At the DFT (r2SCAN) level, scandium iridium boride (ScIr2B2) (#139) shows a modulus of rigidity of 130 GPa and a modulus of elasticity in tension of 327 GPa.
At the DFT (r2SCAN) level, scandium cobalt boride (ScCo2B2) (#139) shows a proportion of the positive part of the thermal expansion coefficient α at 300 K cancelled by phonons with Grüneisen parameter γ < 0, from the r2SCAN functional of 0.00 %, a fully quasi-harmonic mean linear thermal expansivity at T = 300 K computed with r2SCAN of 11.5 ×10⁻⁶ K⁻¹ and a thermal mismatch stress per kelvin on silicon (r2SCAN thermal expansion) of 3.21 MPa/K.
At the DFT (r2SCAN) level, Al8SbAs7 (#216) shows a net magnetic moment μ of 0.00 μ_B/atom.
At the hybrid DFT (HSE06) level, sodium calcium praseodymium fluoride (NaCa2PrF8) (#139) (remark: 4f levels left out) shows a computed band-gap energy of 9.24 eV.
At the DFT (r2SCAN) level, hafnium tantalum carbide (Hf5TaC4) (#12) shows a cell volume per atom of 14.4 Å^3/atom.
At the DFT (r2SCAN) level, praseodymium iridium oxide (Pr5Ir2O12) (#12) (remark: 4f moments left out) shows a net magnetic moment μ of 0.00 μ_B/atom.
At the DFT (r2SCAN) level, calcium nickel arsenide (Ca3Ni4As4) (#71) shows a bulk elastic modulus of 91 GPa.
According to DFT (r2SCAN), Sc4AsS3 (#139) has an E_f of -1.99 eV per atom.
According to DFT (PBEsol), the (21-30) surface plane of HfTiAl intermetallic (#194) has a specific surface energy of 2.07 J/m2.
According to r2SCAN+rVV10, scandium indium sulfide (Sc2InS) (#194) has a net magnetic moment μ of 0.00 μ_B/atom.
At the Meep, on r2SCAN with the gap of HSE06 level, perovskite calcium zirconium sulfide (#62) shows a flat-lens zone efficiency at λ = 365 nm of 11.4 %.
According to r2SCAN+rVV10, the (111) surface plane of gallium bismuth telluride (GaBi2Te) (#123) (remark: perhaps lowered by a distortion) has a specific surface energy of 0.33 J/m2.
According to r2SCAN+rVV10, potassium barium oxide (K2BaO2) (#164) has a maximum acousto-optical figure of merit n⁶p²/(ρv³) for longitudinal sound waves of 1.80 10⁻¹⁵ s³/kg, a Brillouin figure (n⁷p²/ρv)_max of 35.1 10⁻⁹ m² s/kg, a pressure coefficient of the mean refractive index of 3.67 10⁻³ per GPa and a highest photoelastic stress coefficient of 14.24 per TPa.
At the hybrid DFT (HSE06) level, chromium oxide (Cr6O11) (#2) shows a largest atomic magnetic moment of 2.35 Bohr magnetons and a net magnetization of 1.00 T.
According to r2SCAN+rVV10, ZnGeAsP (#24) has a net magnetic moment μ of 0.00 μ_B/atom.
According to DFT (r2SCAN), MgZn2O3 (Imm2) has a modulus of rigidity of 44 GPa and a modulus of elasticity in tension of 120 GPa.
According to DFT (r2SCAN), Mn2FeAl3 (P4/mmm) (no spin) has a cell volume per atom of 11.9 Å^3/atom.
According to DFT (r2SCAN), half-Heusler MgPtSb (F-43m) has a modulus of rigidity of 40 GPa and a modulus of elasticity in tension of 106 GPa.
According to r2SCAN, from the Fermi surface, hafnium indium carbide (Hf4InC3) (#194) has a ⟨ωp⟩ of 3.29 eV.
At the anisotropic Eliashberg theory in r2SCAN level, Y3S4 (Cmmm) shows an anisotropic Migdal–Eliashberg critical temperature Tc (r²SCAN, SOC-corrected where applicable) of 0.1 K.
At the perturbation theory (r2SCAN) level, SbSiTe3 (#148) (temperature: 300, bands: hse06, carriers: holes, doping: 19) shows a high-frequency dielectric constant used as input to AMSET of 15.6.
At the DFT (r2SCAN) level, indium tin antimonide (InSnSb) (#156) shows a width of the spectral range with hyperbolic behavior of 0.00 eV, a chroma of 4, a lightness L* of 70.2, a color coordinate a* of 4, a colour coordinate b* of -1 and a solar absorptance of a flat surface of 57 %.
According to DD-r2SCANH with spin-orbit coupling, magnesium zinc telluride (Mg4ZnTe5) (#160) has a computed band-gap energy of 2.84 eV.
At the perturbation theory (r2SCAN) level, HgTeSe2 (C2/m) shows a high-frequency dielectric constant used as input to AMSET of 17.6.